Simulation summary

aqueous equilibrium [Ag(NH3)3]⁺ + NH3 ⇌ [Ag(NH3)4]⁺
functional: ωB97M-V/C-PCM//B3LYP-D4 with no outer waters
remark: the same calculation in ωB97M-V/SMD missed its lab check
base-10 logarithm of the binding constant K at 25 °C: -0.8

the aqueous equilibrium [Sr(H2O)9]²⁺ + C3H2O4²⁻ ⇌ [Sr(C3H2O4)(H2O)6] + 3 H2O, ligand, in any protonation state: malonate
functional: PBE0-D3(BJ)/SMD//B3LYP-D4 with no outer waters
remark: the same calculation in ωB97M-V/SMD missed its lab check; the method's mean absolute error on like measurements is 8.8 log units
base-10 logarithm of the binding constant K at 25 °C: 7.1